orthorhombic FePdNi3 [Cmcm] / PET-OMat-S (machine-learned potential) / volume: 12.0 Å³/atom
tetragonal AgLiCdSiSe4 [I-4] / DFT-HSE06 / volume: 24.9 Å³/atom
tetragonal Y2AgZn4Ga3 [P-4m2] / HISS / volume: 18.5 Å³/atom
Sr5Bi2OSe [P4/mmm] / AM05 / volume: 31.6 Å³/atom
HfCu6Sb [P4/mmm] / DFT-r2SCAN / volume: 14.2 Å³/atom
hexagonal TiAgGa [P6_3/mmc] / SevenNet-0 (machine-learned potential) / volume: 16.9 Å³/atom
Ni2CuIn4 [R-3m] / DFT-PBEsol / volume: 18.4 Å³/atom
NbPtSTe3 [P3m1] / rVV10 / volume: 26.3 Å³/atom
In5Br4I [C2/m] / DFT-r2SCAN / volume: 37.3 Å³/atom
hexagonal Eu2AuZn2Sb3 [P6_3/mmc], under an applied pressure of 0.5 GPa / DFT-PBEsol / volume: 25.1 Å³/atom
YFeIrSi2 [I-4m2] / DFT-PBEsol / volume: 15.4 Å³/atom
SrPO3 [I4/mmm] / DFT-PBEsol / volume: 10.8 Å³/atom